[r2SCAN meta-GGA] Rh (metallic rhodium) [Fm-3m], isolated 1.76 nm thick (111) slab, 8-atomic-layer slab, ordered O adsorption on the top side at a coverage of 8 × 10¹⁴ atoms/cm² (remark: not checked against measurements; magnetic here, unlike the bulk, perhaps spuriously; for the clean film: the relaxation wasn't fully converged): energy of adsorption per oxygen atom from 1/2 O2, negative when bound, neglecting zero-point vibrations = -1.99 eV
[r2SCAN meta-GGA] Ta (tantalum metal) [Im-3m], isolated 0.7 nm thick (110) slab, 3-atomic-layer slab, ordered O adsorption on the top side at a coverage of 6.5 × 10¹⁴ atoms/cm² (remark: not checked against measurements): energy of adsorption per oxygen atom from 1/2 O2, negative when bound, neglecting zero-point vibrations = -5.12 eV